Calculated properties

compound & system & method & remark & log10 of the reactive sticking probability at 300 °C, assuming no blocking by the layer \\
\hline
reaction Mo(CH2CHCH2)Cp(CO)2* → Mo(CH2CHCH2)(CO)2* + (Cp)* on Mo(110) precovered with 2.9 CH2CHCH2 per nm² & 1.75 nm² cell & harmonic transition-state theory on rev-vdW-DF2 & this method missed its lab check on clean surfaces' barriers; the layer rearranges into a higher form than its reference, and a lower one may exist; the search may have missed a lower arrangement of the layer; a lower path may have been missed; only an estimate, as no saddle converged; may be too fast, as any rise to the separated fragments isn't counted; DFT didn't follow the whole path & -8.0 \\
the reaction Ru(Me-amd)2(CO)2* → Ru(Me-amd)2(CO)* + CO* on Ru(0001) precovered with 10.1 H per nm² & 1.59 nm² cell, Me-amd: N,N'-dimethylacetamidinate & harmonic transition-state theory on RPBE//rev-vdW-DF2 & the search may have missed a lower arrangement of the layer; any barrier to entering the layer is left out; may be too fast, as any rise to the separated fragments isn't counted & -18.6 \\
decomposition of surface-bound RhCl(CO)$_2$ to surface-bound Rh(CO)$_2$ and Cl on Rh(111) already carrying 6.0 Cl adatoms per nm² & 1.01 nm² cell & harmonic transition-state theory on optB88-vdW//rev-vdW-DF2 & the same calculation in rev-vdW-DF2 missed its lab check on clean surfaces' barriers; any barrier to entering the layer is left out; no saddle, and the path may rise further; may be too fast, as any rise to the separated fragments isn't counted & -3.7 \\